First-principles data

MnFe6In4AlO18 [Amm2, No. 38]
functional: r²SCAN+U+rVV10
largest atomic moment: 4.04 μB
magnetisation: 0.21 T
lead of parallel spins over the best other order: -162 meV per magnetic atom

MnCu2 [P4/nmm, No. 129]
functional: r2SCAN
volume: 12.5 Å³/atom

HfZn3 [Cmcm], (041) surface
functional: r2SCAN
work function: 4.59 eV

HfFeZn2 [R3m, No. 160]
functional: r2SCAN
remark: the magnetic order is undecided
net moment: 0.36 μB/atom

Mn7OsIr2Ga2 [I-4m2, No. 119]
functional: r2SCAN
volume: 13.9 Å³/atom

Ca2CuSe3 [P63/mcm]
functional: r2SCAN
density: 4.54 g/cm³
energy above competing phases: 267 meV/atom
cohesive energy: 3.96 eV/atom
states at Fermi level: 0.34 per eV per atom

BiNi2TiO6 [P212121]
functional: r²SCAN+U+rVV10
density: 7.10 g/cm³
energy above competing phases: 52 meV/atom

TaFe4P2 [P42/mnm]
functional: r2SCAN
volume: 12.0 Å³/atom

CuPt-ordered InSb0.5As0.5, start: HSE06
functional: G0W0 from HSE06 with spin-orbit coupling
margin of the class by G0W0: 0.20 eV
inversion energy by G0W0 (negative if inverted): -0.51 eV
lasting inversion energy by G0W0: -0.20 eV

Heusler TiMnCo2 [Fm-3m], (331) surface
functional: r2SCAN
work function: 4.14 eV

WNi3Cu2 [C2/m]
functional: r2SCAN
energy of formation: -0.03 eV/atom

NiAuSn2Bi4 [Pmn21]
functional: r²SCAN+rVV10
net moment: 0.00 μB/atom